Computed values

Calculations on ordered K0.5Li0.5TaO3 in R3, No. 146 with PBE yield a theoretical smallest direct gap of 2.679 eV. Calculations on Y2BiAlO6 in Fm-3m (at 20 GPa) with PBE yield a volume of 12.1 Å³ per atom. With HSEsol, we obtain for Ba2CaOsO6 in Fm-3m a largest spin moment on one atom of 1.482 μB. With LDA, we obtain for MgMn4O8 in R-3m, No. 166 a theoretical band gap of 0.00 eV. With PET-OMat-S (machine-learned potential), we obtain for ordered Cd0.5Mg0.5S0.75Te0.25 in P3m1, No. 156 a lowest optical phonon at the zone centre (negative if imaginary) of 30.90 cm⁻¹. Calculations on WSn2ReS8 in P3m1 with LDA yield a density of states within about 0.4 eV of the Fermi level of 0.237 states/eV per atom. With r2SCAN, we obtain for BaSe3 in P-421m, No. 113 (+0.75% equibiaxial strain in (001)) an energy relative to the unstrained cell of 0.698 meV/atom and a mean in-plane stress, positive in tension of 0.557 GPa. With PBEsol, we obtain for SrCaHf2O6 in Fm-3m a volume of 13.6 Å³ per atom. Calculations on InGa2N3 in I-4m2, No. 119 with PBE+D3(BJ) (remark: without LO-TO splitting) yield a highest zone-center phonon frequency of 637 cm⁻¹. With PBEsol, we obtain for Mn3AuZn2 in Cmmm, No. 65 a density of states within about 0.2 eV of the Fermi level of 0.857 states/eV per atom, a spin polarisation near the Fermi level of -56.69 % and a largest spin moment on one atom of 3.172 μB. With PBE, we obtain for an ultrathin sheet of BiSbSe3 a theoretical smallest direct gap of 1.073 eV. With PBE, we obtain for InGa2Sb3 in Imm2, No. 44 a volume of 31.9 Å³ per atom. Measurements on GeO2 (P3221) find a formation enthalpy of -132.6 kcal/mol (hexagonal). Calculations on α-quartz GeO2 in P3221 with PBEsol yield a formation energy of -1.66 eV per atom. With HSE06@PBE, we obtain for SnCdO2 in P4mm (on the lattice of SnZnO2) a theoretical smallest direct gap of 1.519 eV. With HSE06@PBE, we obtain for HfPtS4 in P2/m, No. 10 (+1.5% uniaxial strain parallel to [100]) a theoretical smallest direct gap of 1.788 eV. Calculations on CaLu2ZrCu4 in R-3m, No. 166 with PW91 (remark: doubtful: it includes the strain energy of another functional's geometry) yield a formation energy of -0.16 eV per atom.